We ran r2SCAN on Zr3Mn3Ir3SiGe2 (Imm2) (remark: doubtful) and found that its electron effective mass is 1.48 electron masses.
When ZnPb2Sn2Te5 (Cm) is calculated with PBEsol (remark: doubtful: a reported test of magnetic order or of stability may not show what is said of it), the electron effective mass is 0.22 electron masses.
We ran TPSS on rhombohedral Ta2WMoO11 (R3m, No. 160) and found that its electron effective mass is 0.70 electron masses.
When arsenopyrite-type FeAsSe is calculated with PBEsol, the electron effective mass is 3.03 electron masses.
We ran r²SCAN+rVV10 on monoclinic GeSb2SeTe3 (Pm, No. 6) (remark: doubtful) and found that its electron effective mass is 0.16 electron masses.
We ran r²SCAN+D3(BJ) on monoclinic CaSb2F12 (C2, No. 5) and found that its electron effective mass is 0.85 electron masses.
We ran HISS on Ca6SO2Cl6 (P-31m) and found that its electron effective mass is 0.80 electron masses.
When tetragonal B4CO4 (I-4, No. 82) is calculated with PBEsol, the electron effective mass is 0.55 electron masses.
When tetragonal Tl2PtCl4Br2 (I4/mmm, No. 139) is calculated with HISS, the electron effective mass is 0.60 electron masses.
We ran LDA on monoclinic CuAg3Sb4S8 (Pm, No. 6) and found that its electron effective mass is 0.35 electron masses.
We ran PBEsol on BaSrCuAsO (Pm) and found that its electron effective mass is 0.85 electron masses.
When InAl4N4Sb (I-4) is calculated with HSE06 (remark: doubtful), the electron effective mass is 0.31 electron masses.
When monoclinic Rb2CaZn2Se2S2 (Cm, No. 8) is calculated with HSE06, the electron effective mass is 0.26 electron masses.
We ran HISS on a nanosheet of triclinic C3NH5Br (P-1, No. 2) (2 layers) (remark: doubtful) and found that its electron effective mass is 2.03 electron masses.
We ran HSE06 on Mg2NiPdO6 (R3) (remark: doubtful) and found that its electron effective mass is 3.73 electron masses.
When orthorhombic BaInGaO4 (Imma, No. 74) is calculated with PBEsol+D3, the electron effective mass is 0.27 electron masses.
When a sheet of CuC4N2H4Cl2 (C2/m) (3 layers) is calculated with r²SCAN+D3(BJ)-ATM (remark: doubtful), the electron effective mass is 8.00 electron masses.
When orthorhombic ScGaAlP3 (C222, No. 21) is calculated with HSE06, the electron effective mass is 0.57 electron masses.
When tetragonal Rb3Tl2AgO2S (P-4m2, No. 115) is calculated with MS0, the electron effective mass is 0.67 electron masses.
When monoclinic Y2Sc2AlN5 (C2/m, No. 12) is calculated with TASK, the electron effective mass is 0.30 electron masses.
We ran mBEEF on orthorhombic Zn2InAsN4 (Pmn2_1, No. 31) and found that its electron effective mass is 0.15 electron masses.
We ran PBEsol on cubic Cu3InTiSe4 (P-43m, No. 215) and found that its electron effective mass is 0.83 electron masses.
When a sheet of Re2SSeTe2 (P-1) (2 layers) is calculated with HSE06+D3(BJ), the electron effective mass is 1.57 electron masses.
We ran r2SCAN on rhombohedral Ga2Al2BAs5 (R3m, No. 160) and found that its electron effective mass is 0.10 electron masses.